First-principles data

| compound | symmetry | system | theory | ⁶⁹Ga quadrupolar coupling constant C_Q [MHz] | EFG asymmetry parameter η | site spin magnetisation (Voronoi-cell integration) [electrons] | net s-electron spin within the atom's projector augmented-wave sphere [electrons] | PAW-sphere p spin population of the atom [electrons] | N_d↑ − N_d↓ in the atom's PAW sphere [electrons] |
|---|---|---|---|---|---|---|---|---|---|
| wurtzite GaN | P63mc | Fe on Ga's site next to O on N's site, charge 0, spin 2, about Cs symmetry, nucleus: Ga with 4 N at 1.92 to 1.96 Å, 3.09 Å from the atom with the most spin, mean of 2 alike | HSE06 hybrid DFT | -6.64 | 0.43 | 0.007 | 0.002 | 0.003 | 0.003 |